{"compound": "gaseous WCl2(OH)", "system": "name: dichloro(hydroxo)tungsten", "method": "r²SCAN-D4//ωB97X-D3(BJ)", "remark": "not checked against measurements", "ionisation energy (vertical) [eV]": 8.06, "vertical electron affinity (VEA) [eV]": 1.05}
{"compound": "rhombohedral AlF3", "system": "Mo in an interstitial position (Mo_{i}), using elemental reference phases for the atomic chemical potentials", "method": "HSE", "remark": "a lower state may be missing; a hybrid suits this metal reservoir poorly; not checked against measurements", "formation energy at the VBM for charge state 0 [eV]": 9.31, "formation energy at the VBM for charge state -1 [eV]": 17.96, "formation energy at the VBM for charge state -2 [eV]": 28.15, "formation energy at the VBM for charge state -3 [eV]": 38.58}
{"compound": "Ta", "space_group": "Im-3m", "system": "Sc on Ta's site at the top of the slip by 1/2[1-11] on (110)", "method": "r²SCAN", "remark": "not checked against measurements", "segregation energy at the site closest to the fault plane (negative = bound) [eV]": -0.296, "change in fault energy per 1% of sites, estimated for a dilute random solid solution [mJ/m²]": -12.8}
{"compound": "transition state of the first step in aqueous-phase V-O cleavage of the V2O5 model compound VO(OH)2-OVO(OH)2 by HF plus H3O⁺", "system": "3 further explicit waters, etchant at 1 mol/L, its parts already together, a path on which the metal first binds the new group; at this point: V-F forms and H transfer", "method": "B3LYP-D4/C-PCM", "d(V–O) for the bond to the leaving group [Å]": 1.809, "magnitude of the unstable-mode frequency [cm⁻¹]": 152, "length of the partially formed V-F bond [Å]": 2.253, "bond angle between the attacking and departing groups [deg]": 79}
{"compound": "(111) face of bare copper", "system": "ordered monolayer of the thiol C12H26S (R-SH → RS* + ½ H2, R = dodecyl), packing density 3.64 molecules/nm², 1 per supercell", "method": "r²SCAN+rVV10 on rev-vdW-DF2 geometries", "remark": "this kind of calculation missed its lab check; without the metal adatoms that real thiolates bind; such changes were mostly too negative", "overlayer-induced change in work function ΔW [eV]": -1.04}
{"compound": "surface reaction CoH(ads) → Co(ads) + H(ads) on Co/Si-terminated CoSi(100)", "method": "RPBE//rev-vdW-DF2", "remark": "the top lies below the separated reactants or products", "ETS − EIS, with the adsorbed reactant as initial state [eV]": 0.35}
{"compound": "anatase (TiO2)", "system": "Au in an interstitial position (Au_{i})", "method": "r²SCAN", "QTAIM charge of the Au atom with the defect in the +3 charge state [e]": 1.09, "QTAIM charge of the Au atom with the defect in the +1 charge state [e]": 0.40}
{"compound": "gaseous SiF4(NMe3)", "system": "name: tetrafluoro(trimethylamine)silicon", "method": "ωB97X-D3(BJ)", "Hirshfeld partial charge on silicon [e]": 0.54, "lowest F Hirshfeld atomic charge [e]": -0.24, "Hirshfeld charge of the most positive fluorine atom [e]": -0.20, "Hirshfeld charge on the trimethylamine ligand [e]": 0.29}
{"compound": "Ag substituting for W in amorphous WSi2", "system": "averaged over the different sites", "method": "PBEsol on r²SCAN geometries", "remark": "not checked against measurements; a learned potential made the glass; other atoms move most in some hops; some hops end in hardly any well; some hops differ from the host atom's; sites were chosen for an easy hop of the host's atom", "Q − Q_self for the vacancy hop, with W as the self-diffusing atom (barrier difference less binding) [eV]": -1.90}
{"compound": "wurtzite CoO(0001) with 5.7 bridging OH per nm² (a model of cobalt's native oxide)", "system": "reaction Ru(tmm)(CO)3 → C7H5O3Ru* + H* (by C-H scission, and then H2O leaves to the gas; Ru(tmm)(CO)3 = tricarbonyl(trimethylenemethane)ruthenium) at a full inhibitor layer of acetylacetone (enol) (bound by Hacac + OH* → C5H7O2* + H2O; 2.8 per nm²), less one molecule per cell,, 1.40 nm² cell, gas at 10 Pa", "method": "transition-state theory on r²SCAN+rVV10", "remark": "not checked against measurements; an unconfirmed saddle; other bonds change too; with estimated vibrations", "log10 of the net rate per site in s⁻¹ at 150 °C, ignoring competing reactions": -5.8, "log10 of the net rate per site in s⁻¹ at 250 °C, ignoring competing reactions": -4.1, "log10 of the net rate per site in s⁻¹ at 350 °C, ignoring competing reactions": -3.0}
{"compound": "amorphous Si3N4 with 4.3 NH2 and 4.3 NH per 100 Å² of surface", "system": "reaction Mo(PhEt)2 → Mo(PhEt)* + PhEt (Mo(PhEt)2 = bis(ethylbenzene)molybdenum), 1.16 nm² supercell, gas pressure 10 Pa", "method": "transition-state theory on HSE06-D3(BJ)//r²SCAN+rVV10", "remark": "r2SCAN+rVV10 missed its lab check on sticking probabilities; a lower path may exist; a structure isn't fully relaxed; an upper limit; from a constrained structure, not a true saddle; its edge-sharing tetrahedra may be unusually reactive; one patch of a glass that a learned potential made; the slab has a lower form; with estimated vibrations", "log10 γ (γ = reaction probability per collision) at 250 °C": -15.1}
{"compound": "Si(110) covered by a monolayer of hydrogen (one atom bound to each uppermost Si)", "system": "reaction SiH4 → SiH3* + H* (opening one of the surface's Si-Si bonds), 1.25 nm² supercell", "method": "rev-vdW-DF2//r²SCAN+rVV10", "remark": "r2SCAN+rVV10 missed its lab check on barriers", "activation energy from the adsorbed state [eV]": 2.49, "transition-state energy referenced to the reactants at infinite separation [eV]": 2.34}